First-principles data

Calculations on Cu2Hg2In2Te3S3 [P1] with HSE06 (remark: doubtful: it includes the strain energy of another functional's geometry) yield a CuHgInTe3–CuHgInS3 mixing energy (Cm endmembers as reference) of 30.17 meV/atom.